compound  space group  system  functional  heat of formation [eV/atom]
Sn3Pb3SeSTe4  Pm, #6  1 + 1 superlattice  HSE06  -0.39